First-principles data

1. Pt4CuAg (No. 119): optB86b-vdW (remark: doubtful: it includes the strain energy of another functional's geometry) excess enthalpy over a mechanical mixture of Fd-3m Pt2Ag and Fd-3m Pt2Cu 4.426 meV/atom
2. Pt8CuAg3 (No. 115): MACE-MPA-0 (machine-learned potential) (remark: doubtful: the cell and its end members may not have kept one structure) excess enthalpy over a mechanical mixture of Fd-3m Pt2Ag and Fd-3m Pt2Cu 0.855 meV/atom